Calculated properties

With r2SCAN+rVV10, we obtain for Sn3AsTe2 (P-3m1, trigonal) a spin polarization of the current (negative for minority spin) of 0.00 %, an rms electron velocity at the Fermi level of 7.63 10⁵ m/s, a minimum directional plasma frequency of 4.48 eV, a ρλ product of 18.8 10⁻¹⁶ Ω m², a (ρλ)_min (best transport axis) of 18.2 10⁻¹⁶ Ω m² and a worst-axis ρλ product of 20.4 10⁻¹⁶ Ω m². With isotropic Eliashberg theory in r2SCAN, we obtain for VSi2 (Fddd, orthorhombic) (spin-orbit: if heavy) a T_c (iso. Eliashberg, r2SCAN, incl. any SOC correction) of 0.0 K.